According to r²SCAN+rVV10, a Br atom (bonded to 3 Rh of the surface) of adsorbed atomic Br on clean Rh(111) (surface coverage 1.01 nm⁻²) has a shortest adsorbate–surface Br–Rh distance of 2.53 Å, a Br-Rh bond length to surface (max) of 2.54 Å and a height above the topmost non-hydrogen atom of the adsorbate-free surface of 2.0 Å.